First-principles data

Q: What does GGA-PBEsol give for Sr₂CuCoSi₂ in P-4m2?
A: The energy of formation is -0.37 eV/atom.

Task: estimate the GGA-PBEsol result for Cu2GaBSe4 in I-4 (remark: doubtful).
Answer: static permittivity 12.5

Q: What does r²SCAN give for L12 Fe₃Ga (+2% biaxial strain in the (001) plane)?
A: The computed band gap is 0.00 eV.

Task: estimate the GGA-PBEsol result for Zr3PdAl3Si2 in P-62m.
Answer: volume 16.7 Å³/atom

Task: estimate the GFN1-xTB (tight binding) result for hexagonal-diamond Ge in P63/mmc (+1.5% shear strain between [0001] and [11-20]).
Answer: lowest optical phonon at the zone centre (negative if imaginary) 48.62 cm⁻¹

Task: estimate the GGA-PBEsol result for ordered AgTe₀.₂₅S₁.₇₅ in P1 (remark: doubtful: the cell and its end members may not have kept one structure).
Answer: energy of mixing from AgS2 and AgTe2 in the Cc structure -14.33 meV/atom

Task: estimate the HSE result for VW3 in Immm.
Answer: density of states within about 0.2 eV of the Fermi level 0.306 states/eV per atom and mean Fermi velocity 8.151 10⁵ m/s

Q: What does GGA-PBEsol give for Sr2YAgF8 in I4/mmm (remark: doubtful)?
A: The hole mass (harmonic mean over directions) is 6.531 m_e.